DFT results

We ran GLLB-SC on SrSnO3 [Cmmm] (on the lattice of SrTiO3) (remark: doubtful) and found that its hole eff. mass (directional harmonic avg.) is 1.093 mₑ.
When CdCO [I2₁2₁2₁, No. 24] (ε_biax = +2% in the (001) plane) is calculated with PBEsol, the longest C bond length in the first coordination shell is 1.431 Å and the εzz (z normal to the (001) plane) is -1.637 %.
We ran PBE on LiZr₂NiIn [Cmmm, No. 65] and found that its length of lattice vector a is 10.13 Å, its b is 10.43 Å, its unit-cell parameter c is 3.504 Å, its mass density is 6.512 g/cc, its mean NN distance is 2.639 Å and its d_min(Zr–first shell) is 2.553 Å.
We ran PET-OMat-S (machine-learned potential) on a 2D sheet of ReSSe and found that its min. optical phonon freq. at Γ (imag. as negative) is 159.0 cm^-1.